- monoclinic La2Pd4Pt2Ga (space group C2/m, No. 12): DFT-PBEsol ΔEf -0.85 eV atom⁻¹
- hexagonal Sr6RhSb2 (space group P-62m, No. 189): PET-OMAD-S (machine-learned potential) ΔEf -0.63 eV atom⁻¹